| compound | space group | system | functional | remark | result |
|---|---|---|---|---|---|
| Ba3Mg2Cu2P4 | P-3m1 | - | r2SCAN + SOC | The undoped crystal's own electrons and holes change the coefficient by 10 μV/K or more up to 10¹⁸ per cm³ at 300 K, up to 10¹⁹ at 600 K and up to 10²⁰ at 900 K, and the second set's often at heavier doping and lower temperature too. Those values hang on the gap, and on giving electrons and holes the same relaxation time. r2SCAN usually makes a gap too narrow. HSE06 gives these bands a gap of 0.72 eV | undoped Seebeck coefficient (300 K) 118 μV/K; undoped Seebeck coefficient (600 K) 73 μV/K; undoped Seebeck coefficient (900 K) 50 μV/K |
| Ba2SrBi2 | Cmc21 | - | r2SCAN+rVV10 | - | isochoric specific heat at 298 K 0.158 J/(g K) |
| Cr3IrN | Pm-3m | Ir 4f core level, reference: iridium, in space group 225 | r²SCAN | - | binding energy from the Fermi level 59.68 eV; binding energy shift -1.12 eV; initial state part of the shift -1.25 eV; screening part of the shift 0.13 eV |
| AgInS2 | Pna21 | - | r²SCAN | - | strongest Raman line 268 cm-1; strongest Raman line percent of area 48; strongest Raman line efficiency 5000 ×10⁻⁹ per cm per sr; total Raman efficiency 10000 ×10⁻⁹ per cm per sr; mean electronic permittivity 6.42 |
| Ba2CuO2Cl | R-3m | - | r²SCAN | - | electronic permittivity 3.50; ionic permittivity 4.84; refractive index 1.87; birefringence 0.100; reflectance below the gap 0.092; electronic polarisability 16.3 Å³ per formula unit |
| PbTi2O5 | Pmmn | - | r²SCAN | - | formation energy -2.80 eV/atom |
| BaYCuSeS2 | Cmcm | electron transport | r2SCAN + SOC | - | Seebeck coefficient at 900 K (doping 1e+18 per cm³) -597 μV/K; Seebeck coefficient at 900 K (doping 1e+19 per cm³) -400 μV/K; Seebeck coefficient at 900 K (doping 1e+20 per cm³) -209 μV/K; Seebeck coefficient at 900 K (doping 1e+21 per cm³) -66 μV/K |
| Fe2P2O7 (ferrous pyrophosphate) | P-1 | - | PBEsol+U | - | highest polar longitudinal frequency 1185 cm-1 |